According to hybrid DFT (HSE06), substitutional Sn on the In site next to Zn on the Ga site in IGZO in P2/m, No. 10 (Ga and Zn ordered in rows, charge +1, spin 1/2, on the In site with 6 O at a mean 2.19 Å, about Cs symmetry, nucleus: O with 1 Zn at 2.00 Å and 3 In at 2.16 to 2.17 Å, 2.89 Å from the atom with the most spin, mean of 2 alike) has a ¹⁷O A-tensor eigenvalue of smallest magnitude of 1.89 MHz, a ¹⁷O principal hyperfine coupling constant (middle by magnitude) of 2.07 MHz, an oxygen-17 hyperfine interaction tensor eigenvalue farthest from zero of -12.9 MHz and a core-polarization contribution to the ¹⁷O isotropic hyperfine coupling constant of 4.01 MHz.
According to HSE06 on r2SCAN geometries, an O atom (neighbours Zn at 1.88 Å (which has 3 O), Zn at 1.95 Å (4 O), Zn at 1.97 Å (4 O); 2.62 Å from the defect) at interstitial H (charge 0; as H on metal; nearest metals Zn at 1.7 Å, Zn at 1.7 Å, Zn at 2.4 Å, Zn at 2.5 Å and Zn at 2.9 Å) in amorphous In-Zn oxide (In:Zn = 1:5) (remark: a learned potential made the glass; the structure isn't a minimum in HSE06; this form is never the stable one in HSE06) has a one-third of the trace of the ¹⁷O hyperfine tensor of -12.0 MHz, a ¹⁷O hyperfine tensor eigenvalue closest to zero of 2.8 MHz, a principal ¹⁷O hyperfine coupling constant of intermediate magnitude of 3.2 MHz and an oxygen-17 principal hyperfine parameter A of largest magnitude of -41.9 MHz.
According to r2SCAN+rVV10, one adsorbed Ru atom on a (100)-oriented Cu substrate compressed by 3% along both in-plane directions (remark: this method missed its lab check on metal adatoms) has an adsorption energy relative to the free atom (negative = bound) of -3.815 eV.
According to scalar-relativistic ωB97M-V, an isolated pair of neutral Al and W atoms (lowest electronic state found, head-on collision, by centre-of-mass energy) (remark: not checked against measurements) has a minimum internuclear distance at a collision energy of 300 eV of 0.782 angstrom, a minimum internuclear distance at a collision energy of 1000 eV of 0.552 angstrom and a minimum internuclear distance at a collision energy of 3000 eV of 0.3838 angstrom.
At the HSE06 on r2SCAN geometries level, an O atom (bonded to 2 In and 1 Ga; 3.44 Å from the defect) at an O vacancy holding one H (charge +1; as H on metal; the missing O was bonded to 1 Ga and 2 Zn; nearest metals Ga at 1.9 Å, Zn at 2.0 Å, Zn at 2.3 Å, In at 3.0 Å and Ga at 3.4 Å) in non-crystalline In–Ga–Zn oxide with [In]:[Ga]:[Zn] = 5:1:3 (remark: such values missed their lab check; a learned potential made the glass; the sign means little, as η is near 1) shows a ¹⁷O quadrupole coupling constant (C_Q) of -4.69 MHz.
At the HSE06 on r2SCAN geometries level, an O atom (bonded to 1 Ga and 2 Zn; 2.74 Å from the defect) at interstitial H (charge -1; as H on metal; nearest metals Zn at 1.7 Å, In at 2.0 Å, Zn at 2.5 Å, Ga at 3.1 Å and Zn at 3.1 Å) in non-crystalline In–Ga–Zn oxide with [In]:[Ga]:[Zn] = 1:1:2 (remark: such values missed their lab check; a learned potential made the glass; usually not the lowest form at this charge; the sign means little, as η is near 1) shows a ¹⁷O quadrupole coupling constant (C_Q) of 4.69 MHz.
At the PBEsol on rescaled r2SCAN geometries level, a suspended (111)-oriented film, 0.69 nm in thickness, of aluminum in Fm-3m, No. 225 (thickness: 3 atomic layers, adsorbate: N (ordered, top side only), coverage: 7.3 atoms/nm²) (remark: this method missed its lab check on elements' work functions) shows a work function Φ averaged over both faces of 4.39 eV.
At the DFT (r2SCAN) level, the Cl-doped (10-13)[1-210] symmetric tilt GB in hcp Ru (A = 0.67 nm² per solute) (remark: this method missed its lab check) shows an impurity segregation energy from substitutional solution in bulk ruthenium, energetically most favourable site (negative if bound) of -1.41 eV.
According to rev-vdW-DF2, an ordered monolayer of the amine C12H27N (R-NH2 → RNH2*, R = dodecyl) on clean molybdenum (110) surface (coverage 4.77 molecules nm⁻², 1 per surface cell) (remark: this kind of calculation missed its lab check; such changes were mostly too negative) has a work function difference (coated minus uncoated) of -2.70 eV.
At the rev-vdW-DF2 level, CH3CCH(ads) → CH3CC(ads) + H(ads) on the Rh(111) surface (remark: this method missed its lab check) shows a forward barrier Ea,fwd, referenced to the adsorbed reactant of 0.98 eV and a transition-state energy referenced to the vapor-phase reactant of -1.85 eV.
At the r2SCAN on r2SCAN+rVV10 geometries level, a rhombohedral HfO2 (111) slab model (space group R3, No. 146, 5 cation layers, no substrate) (indexed on a 5.1 × 5.1 × 5.1 Å cell, 1×2 cell, with 1 × (O²⁻ added on the positive face and O²⁻ taken off on the negative face) per 88 Å² cell, faces named by its polarization as cut) (remark: not checked against measurements; the film left that phase as it relaxed, and what it became depends on the search; rough, as the bare film leaves this phase) shows an energy of the modified slab minus that of the bare slab, per pair of charges added to the faces of -0.905 eV.
At the TASK on r2SCAN+rVV10 geometries level, tetragonal (P4mm) PbTiO3(001) sandwiched between SrO-terminated SrRuO3(001) electrodes under short-circuit conditions (17 cation planes thick, ending in TiO2, cubic perovskite SrRuO3 strained to fit the film, abrupt single-domain model, with Al in place of all the outermost cations at its top interface, polarized toward the top interface) (remark: not checked against measurements; carriers spilled into the film in r2SCAN+rVV10, so barriers and fields reflect a pinned band edge, not the interface; sensitive to spin in the reference capacitor; carriers spilled into the film in r2SCAN+rVV10, so barriers and fields reflect a pinned band edge, not the interface in the reference capacitor) shows a ΔΦBn (top interface, vs. stoichiometric interface) of 1.22 eV.